First-principles data

According to HSE06, ZnAl2SeTe3 (P1) (-2.25% uniaxial strain along [001]) has a theoretical Eg^dir of 2.495 eV.